DFT results

At the N12 level, the (11-20) surface of PdAuCuSn2 (P3m1) (8.8 Å film) (remark: doubtful: it includes the strain energy of another functional's geometry) shows an E_surf of 0.76 J m-2. According to r2SCAN meta-GGA, the (11-20) surface of Mg3N2 (R-3c) (5.4 Å film) has an E_surf of 1.64 J m-2. According to SevenNet-0 (machine-learned potential), a neutral Au-on-Ni antisite defect (Au_Ni) in cubic AuNi₄Sc (F4̄3m, no. 216) (24-atom supercell, referenced to the pure elements) has a defect formation enthalpy ΔH_f of 0.19 eV. According to DFT-LDA, the (100) surface of Rb2TiCl4Br2 (I4/mmm) (14.3 Å film) (remark: doubtful: it includes the strain energy of another functional's geometry) has an E_surf of 0.16 J m-2. At the MACE-MPA-0 (machine-learned potential) level, a neutral Nb-on-Cr antisite defect (Nb_Cr) in tetragonal CrNb₂ (I4/mmm, no. 139) (27-atom host supercell, Cr-rich regime) shows a defect formation enthalpy ΔH_f of 0.00 eV. At the DFT (PBEsol) level, Li substituting for Ga (Li_Ga) in chalcopyrite CuGaS₂ (1/8 substitution) shows a substitution energy of 0.25 eV. At the DFT (PBEsol) level, monoclinic Cl₂I₄Rb₂Tc(110) (C2/m, no. 12) (film thickness 18.3 Å) shows an E_surf of 0.06 J m-2. According to HSE06 hybrid DFT, Ag substituting for Mg (Ag_Mg) (6-fold site) in hexagonal Mg₂Mo₃O₈ (P6₃mc, no. 186) (1/4 substitution) (remark: doubtful: it includes the strain energy of another functional's geometry) has a substitution energy of 6.08 eV.